[PET-OMat-S (machine-learned potential)] cubic Sc₃BPb in Pm3̄m: shear modulus (Hill average) = 68.43 GPa, Young's modulus (Hill average) = 160.9 GPa, elastic constant C11 = 191.3 GPa, elastic constant C12 = 28.23 GPa, elastic constant C44 = 60.86 GPa, Poisson's ratio (Hill average) = 0.175
[PBE] trigonal In₂GaAs₃ in P3m1: shear modulus (Hill average) = 28.21 GPa, Young's modulus (Hill average) = 71.53 GPa, elastic constant C11 = 92.41 GPa, elastic constant C12 = 32.45 GPa, elastic constant C13 = 27.08 GPa, elastic constant C33 = 104.1 GPa
[MACE-MPA-0+D3(BJ) (machine-learned potential)] rhombohedral ordered ScIn₀.₅Al₀.₅O₃ in R3: shear modulus (Hill average) = 86.39 GPa, Young's modulus (Hill average) = 223.6 GPa, elastic constant C11 = 322.3 GPa, elastic constant C12 = 152.3 GPa, elastic constant C13 = 110.2 GPa, elastic constant C33 = 258.1 GPa
[PET-OMat-S (machine-learned potential)] monoclinic TaAlAs in C2: shear modulus (Hill average) = 76.13 GPa, Young's modulus (Hill average) = 192.8 GPa